Computed values

[HSE06 on r²SCAN+rVV10 geometries] zinc blende AlN co-doped with 33.3% Mg and 16.7% Ta on the cation sites, zero stress, one Al₂₄Mg₁₆Ta₈N₄₈ special quasirandom structure (SQS) (remark: not checked against measurements): ΔE_VBM with respect to the wurtzite phase (aligned at anion sites) = 0.35 eV, conduction-band offset relative to the wurtzite phase, aligned at the anions = -0.73 eV
[LAK on r²SCAN geometries] amorphous mixed oxide of indium, gallium and zinc in the atomic proportions 4:2:3, O atom (bonded to 1 In and 2 Zn; 3.94 Å from the defect) at interstitial H (charge -1; as a hydroxyl; nearest metals Zn at 2.3 Å, Zn at 2.3 Å, Zn at 2.5 Å, In at 2.7 Å and In at 3.1 Å) (remark: such values missed their lab check; a learned potential made the glass; it may ionize in a larger cell; metals trap two of the electrons, and in HSE06 such forms are almost never as stable as charge +1): ¹⁷O QCC (C_Q) = 4.00 MHz
[r²SCAN-D4//ωB97X-D3(BJ)] the gas-phase dissociation AlFCl2 → AlCl2 + F (remark: not checked against measurements): BDE(0 K) = 6.46 eV
[r²SCAN+rVV10] rutile TiO2 with 2 Hf for Ti in 8 formula units, one quasi-random cell, stress-free, space group P1, the ideal rutile cell's axes a ≤ b (remark: not checked against measurements; undoped rutile TiO2 comes out much too soft; includes local shifts around the defects): mean Ti polar displacement ⟨ua⟩ = 0.025 Å, mean polar displacement Δ_Ti along b = 0.069 Å, average polar displacement of Ti along c = 0.009 Å